formula  case  functional  remark  shift in adsorption energy vs. the clean surface (positive if weaker) [eV]
BH2(ads) on Ru(0001) with an initial acetylacetonate coverage of 2.5 per nm²  1.59 nm² cell, acac: acetylacetonate  optB88-vdW//rev-vdW-DF2  the same calculation in rev-vdW-DF2 missed its lab check on clean surfaces; the clean surface's cell may differ in width  0.24